{"formula": "hafnium diselenide", "case": "sheet", "xc": "r²SCAN+SOC", "E_vac − E_CBM [eV]": 5.46}
{"formula": "WSSe", "sg": "Cm", "case": "+1.5% uniaxial strain along [010]", "xc": "PET-OMAD-S+D3(BJ) (machine-learned potential)", "energy relative to the unstrained structure [meV per atom]": 2.506, "uniaxial normal stress (compression negative) [GPa]": 3.098}
{"formula": "rhombohedral InGaO₃", "sg": "R3̄, no. 148", "case": "(0001) biaxial strain, ε = +1.2%", "xc": "revPBE+D3(BJ)", "computed direct band gap [eV]": 1.967, "measured": "unstrained InGaO3 (β-Ga2O3 type, C2/m): band gap 3.3 eV (approximate)"}
{"formula": "monoclinic LuAlTa₂Se₈", "sg": "Cm, no. 8", "xc": "PET-MAD-S 1.6 (machine-learned potential)", "VRH shear modulus G [GPa]": 22.96, "E_VRH [GPa]": 60.39, "Hill-averaged Poisson ratio": 0.315, "polycrystalline longitudinal elastic wave velocity v_l [km/s]": 3.683, "polycrystalline shear wave velocity [km/s]": 1.913, "Debye temperature from elastic constants [K]": 214.1}
{"formula": "Al4As3Sb", "sg": "Pmm2", "xc": "PET-MAD-S 1.6 (machine-learned potential)", "remark": "without LO-TO splitting", "highest phonon wavenumber at q = 0 (without LO–TO splitting) [cm⁻¹]": 373}
{"formula": "orthorhombic RuCoNi₂Al₄", "sg": "Pmmm, no. 47", "xc": "PBEsol", "mean atomic volume [Å³/atom]": 12.0}
{"formula": "trigonal Sn₂Si₄C₅Ge", "sg": "P3m1, no. 156", "xc": "PET-OMat-S (machine-learned potential)", "elastic stiffness c44 [GPa]": 65.19, "Hill-averaged Poisson ratio": 0.259, "Vickers hardness predicted by an empirical model [GPa]": 11.92, "polycrystalline longitudinal elastic wave velocity v_l [km/s]": 7.126, "polycrystalline shear wave velocity [km/s]": 4.062, "Debye temperature from elastic constants [K]": 558.3}
{"formula": "orthorhombic TiTaO₄", "sg": "Pmn2₁, no. 31", "case": "(100) biaxial strain, ε = -2%", "xc": "PBE", "longest O–neighbour distance in the first coordination sphere [Å]": 2.076, "out-of-plane strain normal to (100) [%]": 1.829}